Calculated properties

CuFeF4 [I4/mcm] | DFT-r2SCAN (remark: the magnetic order is undecided) | largest atomic magnetic moment 3.73 Bohr magnetons | μ_0M_s 0.14 T | magnitude of the spin polarization at the Fermi level 12 %